Computed values

formula	case	method	remark	result
vacuum-separated Hf0.5Zr0.5O2 (111) slab containing 8 cation planes and constructed from the non-centrosymmetric orthorhombic structure (space group Pca2_1)	4 H2O adsorbed per side and 1 H⁺ moved to the negative side from the positive side for every 45 Å², alternately stacked Hf and Zr planes, polar direction parallel to c	r2SCAN+rVV10	not checked against measurements	d_avg(OH–cation) for 2-fold coordination at the negative polar surface 2.21 Å; mean q_Bader of OH bound to 2 cations (P− surface) -0.70 e; mean Bader charge of H2O bound to no cations (at the polarization's negative face) -0.02 e; mean metal–H2O distance for H2O bonded to 1 metal atom at the negative polar face 2.32 Å; mean Bader charge on H2O bonded to 1 cation at the negative polar face 0.01 e
a free-standing (111) film of 5 cation layers cut from polar orthorhombic (Pca21) HfO2	polar axis c, with 2 H2O taken up on each face per 45 Å² cell	r2SCAN+rVV10	not checked against measurements	average bond length of OH coordinated to 2 cations on the positively polarized surface 2.14 Å; avg. Bader partial charge of OH (bound to 2 cations, positive polar surface) -0.67 e; average bond length of OH coordinated to 3 cations on the positively polarized surface 2.30 Å; avg. Bader partial charge of OH (bound to 3 cations, positive polar surface) -0.69 e